Calculated properties

* a-SiOCN (11 at.% H, Si₄₀O₄₀N₁₈C₁₀H₁₄ supercell), reaction Si-O + H2 → Si-H + H-O of one molecule with one Si-O bond, attack on Si bonded to 3 O and 1 C, cleaving one 1.67 Å bond to O that bridges 2 Si at 158°, site chosen for low TS energy: rev-vdW-DF2 on r2SCAN+rVV10 geometries (remark: not checked against measurements; the glass is a bond-switching model) E(pre-reaction complex) − E(empty glass) − E(free molecule) -0.13 eV
* BPSG dielectric containing three boron and two phosphorus atoms per 14 silicon atoms (represented by Si₂₈B₆P₄O₇₅), reaction B-O + NH3 → B-NH2 + H-O of one molecule with one B-O bond, one typical scissile bond of 1.36 Å, first coordination shell of the attacked B: 3 O, of the leaving O: 1 B and 1 Si subtending 127°: r2SCAN on r2SCAN+rVV10 geometries (remark: not checked against measurements; the glass is a bond-switching model) E(pre-reaction complex) − E(empty glass) − E(free molecule) -0.56 eV
* SiN:H (Si-rich, amorphous, H content 13 at.%, model Si₅₂N₅₆H₁₆), reaction Si-N + H2O → Si-OH + H-N of one molecule with one Si-N bond, at one 1.75 Å bond picked for a low transition state, with the attacked Si bonded to 3 N and 1 Si, and the leaving N to 1 H and 2 Si at angles of 109° and 123° to the bond: PBE0-D3(BJ) on r2SCAN+rVV10 geometries (remark: not checked against measurements; the glass is a bond-switching model) E(pre-reaction complex) − E(empty glass) − E(free molecule) -0.51 eV
* carbon-doped oxide (SiCOH) with one CH3 per Si (amorphous Si₂₂C₂₂O₃₃H₆₆ model), reaction Si-O + HF → Si-F + H-O of one molecule with one Si-O bond, one bond chosen as representative, 1.62 Å long, coordination 3 O + 1 C at the attacked Si and 2 Si at the leaving O, angle at that O 150°: r2SCAN on r2SCAN+rVV10 geometries (remark: not checked against measurements; the glass is a bond-switching model) E(pre-reaction complex) − E(empty glass) − E(free molecule) -0.40 eV
* amorphous SiO2 with one OH group to six Si (modelled as Si36O75H6), reaction Si-O + HF → Si-F + H-O of one molecule with one Si-O bond, at one 1.61 Å bond picked as typical, with the attacked Si bonded to 4 O, and the leaving O to 2 Si at an angle of 156° to the bond: PBE0-D3(BJ) on r2SCAN+rVV10 geometries (remark: not checked against measurements; the glass is a bond-switching model) E(pre-reaction complex) − E(empty glass) − E(free molecule) -0.06 eV
* Si₃₂P₄O₇₄ supercell representing PSG with Si/P = 8, reaction Si-O + HCl → Si-Cl + H-O of one molecule with one Si-O bond, one site chosen for a low-lying TS, d(Si–O) = 1.63 Å, ∠Si–O–Si = 127°, 4 O on the attacked Si, 2 Si on the leaving O: rev-vdW-DF2 on r2SCAN+rVV10 geometries (remark: not checked against measurements; the glass is a bond-switching model) E(pre-reaction complex) − E(empty glass) − E(free molecule) -0.30 eV
* Al₂O₃ (amorphous), reaction Al-O + CH3OH → Al-OCH3 + H-O of one molecule with one Al-O bond, at one representative 1.81 Å Al–O bond, attacked Al coordinated by 4 O, leaving O by 4 Al at 105°, 106° and 109° to that bond: rev-vdW-DF2 on r2SCAN+rVV10 geometries (remark: not checked against measurements; a learned potential made the glass; other bonds change too; the search is unsure in glasses with a metal; includes a lasting rearrangement of the glass) E(pre-reaction complex) − E(empty glass) − E(free molecule) 3.68 eV
* Si₄O₅N₂ (amorphous), reaction Si-N + HF → Si-F + H-N of one molecule with one Si-N bond, attack on Si bonded to 3 N and 1 O, cleaving one 1.62 Å bond to N that bridges 2 Si at 142°, site chosen for low TS energy: PBE0-D3(BJ) on r2SCAN+rVV10 geometries (remark: not checked against measurements; a learned potential made the glass) E(pre-reaction complex) − E(empty glass) − E(free molecule) -0.48 eV
* ZrO₂ (amorphous), reaction Zr-O + H2 → Zr-H + H-O of one molecule with one Zr-O bond, one bond chosen as representative, 2.13 Å long, coordination 6 O at the attacked Zr and 3 Zr at the leaving O, angles to the bond at that O 110° and 143°: rev-vdW-DF2 on r2SCAN+rVV10 geometries (remark: not checked against measurements; a learned potential made the glass; other bonds change too; the search is unsure in glasses with a metal) E(pre-reaction complex) − E(empty glass) − E(free molecule) 1.50 eV
* amorphous Na2Si2O5, reaction Si-O + H2O → Si-OH + H-O of one molecule with one Si-O bond, at one 1.57 Å bond picked for a low transition state, with the attacked Si bonded to 4 O, and the leaving O to 1 Si and 3 Na at angles of 92°, 100° and 147° to the bond: r2SCAN on r2SCAN+rVV10 geometries (remark: not checked against measurements; a learned potential made the glass; other bonds change too; the search is unsure in glasses with a metal) E(pre-reaction complex) − E(empty glass) − E(free molecule) -0.55 eV
* borosilicate glass (Si₃₀B₈O₇₂ model, Si:B = 15:4), reaction B-O + H2O → B-OH + H-O of one molecule with one B-O bond, one typical scissile bond of 1.37 Å, first coordination shell of the attacked B: 3 O, of the leaving O: 1 B and 1 Si subtending 130°: rev-vdW-DF2 on r2SCAN+rVV10 geometries (remark: not checked against measurements; the glass is a bond-switching model; other bonds change too) E(pre-reaction complex) − E(empty glass) − E(free molecule) -0.47 eV
* organosilicate glass (SiCOH) with CH3/Si = 2/3 (Si₂₇C₁₈O₄₅H₅₄ model), reaction Si-CH3 + HBr → Si-Br + CH4 of one molecule with one Si-CH3 bond, for one 1.83 Å Si–C bond selected for low transition-state energy, attacked Si coordinated by 3 O and 1 C, leaving C by 3 H and 1 Si, at 110°, 110° and 113° to the breaking bond: PBE0-D3(BJ) on r2SCAN+rVV10 geometries (remark: not checked against measurements; the glass is a bond-switching model) E(pre-reaction complex) − E(empty glass) − E(free molecule) -0.36 eV